Simulation summary

crystal  system  theory  remark  result
Cl-substituted α-quartz SiO2(0001) (9.7 geminal silanols nm⁻² before, 6.3 nm⁻² OH → Cl)  recoil ejection of SiCl2 from the surface, simulated at 0 K in a 1.44 nm² cell, one trajectory: SiCl2 (2 Si-O bonds to the surface, Si 3.86 Å below the highest atom) kicked as a whole along the outward normal with 27.9 eV, the departing fragment being the kicked atoms plus any ligands held on them, less any that have broken away  r2SCAN molecular dynamics  -  kinetic energy of the departing fragment along the surface normal at t = 7.34 fs 25.18 eV; kinetic energy of the departing fragment along the surface normal at t = 14.81 fs 20.86 eV; kinetic energy of the departing fragment along the surface normal at t = 22.57 fs 16.80 eV; kinetic energy of the departing fragment along the surface normal at t = 32.3 fs 12.51 eV; kinetic energy of the departing fragment along the surface normal at t = 44.27 fs 9.46 eV; kinetic energy of the departing fragment along the surface normal at t = 54.77 fs 9.38 eV
amorphous HfO2 with 6.7 F per nm²  ligand transfer F* + B(CH3)3 → CH3* + BF(CH3)2, which hands CH3 to a top Hf atom (originally bonded to 5 F and 1 O), 1.19 nm² cell  HSE06-D3(BJ)//r2SCAN+rVV10  not checked against measurements; one patch of a glass that a learned potential made; the surface is metastable, as it has a lower form  adsorption energy of the reactant in the initial state, negative when bound -0.69 eV; energy change of reaction, separated reactants to products after desorption 0.65 eV; ΔE from separated reactants to adsorbed products, prior to desorption 0.20 eV; desorption energy (E_des) of the gas-phase product 0.45 eV